Computed values

Within HSE06 on r²SCAN geometries, an O atom (bonded to 1 In, 1 Ga and 2 Zn; 2.50 Å from the defect) at an O vacancy holding one H (charge +1; as H on metal; the missing O was bonded to 3 In and 1 Zn; nearest metals Zn at 2.1 Å, In at 2.1 Å, In at 2.6 Å, In at 2.8 Å and Ga at 3.0 Å) in amorphous InGaZnO4 (remark: such values missed their lab check; a learned potential made the glass; the structure isn't a minimum in HSE06; the sign means little, as η is near 1) is found to have an electric quadrupole coupling constant C_Q of the O-17 nucleus of 2.89 MHz.